Computed values

Within r2SCAN+DMFT at 600 K with a fixed double counting, Al₉Co₂Ba [P6/mmm] is found to have a magnetic-ion contribution to the states at the poorer edge of the DMFT gap (0 if there is no gap or a wide band sets it) of 0.00 %.